Q: What does PBEsol give for InNb2C MAX phase?
A: The logarithmic mean energy of the phonons that couple is 24.4 meV and the product of λ and the phonons' mean square energy is 390 meV².

Q: What does PBEsol give for VTiN (P4/nmm)?
A: The logarithmic mean energy of the phonons that couple is 34.4 meV and the product of λ and the phonons' mean square energy is 501 meV².

Q: What does PBEsol give for Hg7Na (Fm-3m)?
A: The logarithmic mean energy of the phonons that couple is 3.0 meV, the London penetration depth without defects is 56 nm, the coherence length without defects is 174 nm, the spread of the superconducting gap over the Fermi surface is 34 % and the product of λ and the phonons' mean square energy is 23 meV².

Task: estimate the PBEsol result for LaAuTl2 (I4/mmm).
Answer: logarithmic mean energy of the phonons that couple 5.6 meV, London penetration depth without defects 60 nm, coherence length without defects 170 nm, spread of the superconducting gap over the Fermi surface 26 % and product of λ and the phonons' mean square energy 45 meV²

Task: estimate the PBEsol result for La2ZnBi4 (P-4m2).
Answer: logarithmic mean energy of the phonons that couple 8.7 meV and product of λ and the phonons' mean square energy 34 meV²

Task: estimate the PBEsol result for Sn2Nb (Fddd).
Answer: logarithmic mean energy of the phonons that couple 10.5 meV, London penetration depth without defects 79 nm, coherence length without defects 151 nm, spread of the superconducting gap over the Fermi surface 85 % and product of λ and the phonons' mean square energy 122 meV²